Calculated properties

Formula	System	Functional	Remark	ΔE_onset (O K-edge XAS, relative to the same atom without the defect) [eV]	ΔE_centroid (O K-edge XAS, relative to the same atom without the defect) [eV]
low-density non-crystalline InGaZnO4 (mass density 5.53 g/cm³)	O atom (neighbours Zn at 1.88 Å (which has 3 O), Ga at 1.89 Å (4 O), Zn at 2.07 Å (4 O), Zn at 2.09 Å (4 O); 2.21 Å from the defect) at an O vacancy (charge +2; the missing O was bonded to 2 Ga and 3 Zn; nearest metals Zn at 2.1 Å, Ga at 2.2 Å, Zn at 2.4 Å, Zn at 2.4 Å and Ga at 2.8 Å)	r²SCAN with a full core hole	such values missed their lab check; a learned potential made the glass; includes a lasting rearrangement of the glass	0.05	-0.27